Calculated properties

When BiMn2SnO6 in P1 is calculated with r²SCAN+U, the density-of-states mass of conduction electrons is 6.5 mₑ, the effective conduction band density of states (300 K) is 4.2e+20 cm^-3, the energy offset of the next same-spin conduction band is 1.27 eV, the effective mass of a hole (m*h) is 7.9 mₑ, the mdh* is 12 mₑ and the VB effective density of states at 300 K is 9.8e+20 cm^-3.
We ran r2SCAN on CdGaSbO5 in C2/c and found that its density-of-states mass of conduction electrons is 0.26 mₑ, its effective conduction band density of states (300 K) is 3.4e+18 cm^-3, its splitting between the lowest and second-lowest conduction bands is 3.57 eV, its effective mass of a hole (m*h) is 4.2 mₑ, its mdh* is 6.5 mₑ and its VB effective density of states at 300 K is 4.2e+20 cm^-3.
We ran r2SCAN on RbK2NpO5 in Immm and found that its density-of-states mass of conduction electrons is 37 mₑ, its effective conduction band density of states (300 K) is 5.7e+21 cm^-3, its splitting between the lowest and second-lowest conduction bands is 0.64 eV, its effective mass of a hole (m*h) is 4.7 mₑ, its mdh* is 7.0 mₑ and its VB effective density of states at 300 K is 4.6e+20 cm^-3.
We ran r²SCAN+rVV10 on triclinic C19H18OS in #2 and found that its density-of-states mass of conduction electrons is 6.5 mₑ, its effective conduction band density of states (300 K) is 4.2e+20 cm^-3, its splitting between the lowest and second-lowest conduction bands is 0.01 eV, its effective mass of a hole (m*h) is 3.9 mₑ, its mdh* is 4.8 mₑ and its VB effective density of states at 300 K is 2.6e+20 cm^-3.
We ran r2SCAN on weberite-type Ho3TaO7 and found that its density-of-states mass of conduction electrons is 1.7 mₑ, its effective conduction band density of states (300 K) is 5.6e+19 cm^-3, its splitting between the lowest and second-lowest conduction bands is 0.10 eV, its effective mass of a hole (m*h) is 2.0 mₑ, its mdh* is 2.1 mₑ and its VB effective density of states at 300 K is 7.8e+19 cm^-3.
When orthorhombic rubidium protactinium sulfide Rb3PaS4 in #65 is calculated with r²SCAN+rVV10, the density-of-states mass of conduction electrons is 18 mₑ, the effective conduction band density of states (300 K) is 1.8e+21 cm^-3, the splitting between the lowest and second-lowest conduction bands is 0.00 eV, the effective mass of a hole (m*h) is 1.3 mₑ, the mdh* is 1.3 mₑ and the VB effective density of states at 300 K is 3.5e+19 cm^-3.
We ran r2SCAN on monoclinic lithium bismuth iridium oxide LiBi2IrO6 in #14 and found that its density-of-states mass of conduction electrons is 3.6 mₑ, its effective conduction band density of states (300 K) is 1.7e+20 cm^-3, its energy offset of the next same-spin conduction band is 0.00 eV, its effective mass of a hole (m*h) is 1.9 mₑ, its mdh* is 2.7 mₑ and its VB effective density of states at 300 K is 1.1e+20 cm^-3.
When C24H24CuN6O14S2 in P-1 is calculated with r²SCAN+rVV10, the density-of-states mass of conduction electrons is 10 mₑ, the effective conduction band density of states (300 K) is 8e+20 cm^-3, the energy offset of the next same-spin conduction band is 0.36 eV, the ΔE from CBM to opposite-spin CBM is 0.38 eV, the mdh* is 11 mₑ and the VB effective density of states at 300 K is 8.9e+20 cm^-3.
When monoclinic iron uranium selenide FeU2Se5 in #15 is calculated with r2SCAN, the density-of-states mass of conduction electrons is 14 mₑ, the effective conduction band density of states (300 K) is 1.2e+21 cm^-3, the energy offset of the next same-spin conduction band is 0.01 eV, the effective mass of a hole (m*h) is 0.51 mₑ, the mdh* is 0.62 mₑ and the VB effective density of states at 300 K is 1.2e+19 cm^-3.
When Y3PO3 in C2/m is calculated with r2SCAN, the density-of-states mass of conduction electrons is 3.2 mₑ, the effective conduction band density of states (300 K) is 1.4e+20 cm^-3, the splitting between the lowest and second-lowest conduction bands is 0.09 eV, the effective mass of a hole (m*h) is 0.45 mₑ, the mdh* is 2.0 mₑ and the VB effective density of states at 300 K is 7e+19 cm^-3.
We ran r²SCAN+rVV10 on tetragonal rubidium plutonium telluride RbPuTe4 in #125 and found that its density-of-states mass of conduction electrons is 5.8 mₑ, its effective conduction band density of states (300 K) is 3.5e+20 cm^-3, its energy offset of the next same-spin conduction band is 0.00 eV, its effective mass of a hole (m*h) is 5.8 mₑ, its mdh* is 7.7 mₑ and its VB effective density of states at 300 K is 5.4e+20 cm^-3.
When monoclinic Rb2NaAl2(PO4)3 in #14 is calculated with r2SCAN, the density-of-states mass of conduction electrons is 0.50 mₑ, the effective conduction band density of states (300 K) is 9e+18 cm^-3, the splitting between the lowest and second-lowest conduction bands is 0.00 eV, the effective mass of a hole (m*h) is 6.9 mₑ, the mdh* is 11 mₑ and the VB effective density of states at 300 K is 9.2e+20 cm^-3.